Simulation summary

Formula  Case  Theory  Remark  Result
gas-phase ion-pair formation e⁻ + InMe(dmae) → InMe⁻ + dmae⁺ (rearranged) + e⁻  dmae: 2-dimethylaminoethoxo  ωB97M-V//ωB97X-D3(BJ)  not checked against measurements  0 K thermochemical limit for the reaction 7.12 eV
fluorinated bixbyite Y2O3(111), with 3.1 bridging F per nm²  etch step *YF2 + *O + HF(g) + H2O(g) → *YF2-F + *O-H + H2O(g) (HF splitting its H-F bond over YF2 and O, with H2O as the proton's relay), 1.94 nm² cell  HSE06-D3(BJ)//r2SCAN+rVV10  not checked against measurements; no saddle was found; the barrier from the intact adsorbed state is unknown  largest cumulative energy rise from any state to a later one on the reaction and desorption pathway 1.05 eV
amorphous oxide of In and Zn in the atomic ratio 2:1  O atom (bonded to 4 In; to 3 In without the defect; 2.63 Å from the defect) at an O vacancy holding two H (charge 0; as two H on metals; the missing O was bonded to 4 In; nearest metals In at 2.1 Å, In at 2.2 Å, In at 2.7 Å, In at 3.0 Å and In at 3.5 Å)  LAK on r2SCAN geometries  such values missed their lab check; a learned potential made the glass; the structure isn't a minimum in HSE06  ¹⁷O quadrupolar coupling constant C_Q 1.30 MHz
1.5×10²¹ cm⁻³ B-doped Si3Ge (P-4m2 host, Ge-site dopant fraction 12.5%)  ordered alloy, periodic array of neutral dopants, at the undoped r2SCAN lattice, no spin-orbit coupling  TASK on r2SCAN geometries  not checked against measurements  E_F depth below E_V (undoped host in the RBA, same hole density p) 0.479 eV; DOS(E_F) of the pristine host under equivalent rigid-band hole doping 5.3e+21 per eV per cm³